Calculated properties

PBEsol run on K3Cu3P2 (R-3m) finished: degree of compensation of positive thermal expansion by NTE modes at T = 300 K, calculated with PBEsol = 0.0 %, adiabatic compression heating coefficient at 300 K calculated with PBEsol = 15.3 K/GPa
PBEsol run on Al2CO (aluminum monoxycarbide) (Pna21, No. 33) finished: degree of compensation of positive thermal expansion by NTE modes at T = 300 K, calculated with PBEsol = 10 %
PBEsol run on elpasolite-type K2LiFeF6 (Fm-3m, No. 225) finished: degree of compensation of positive thermal expansion by NTE modes at T = 300 K, calculated with PBEsol = 0.0 %
PBEsol run on K2P3 (Fmmm, No. 69) finished: degree of compensation of positive thermal expansion by NTE modes at T = 300 K, calculated with PBEsol = 1 %, adiabatic compression heating coefficient at 300 K calculated with PBEsol = 24.5 K/GPa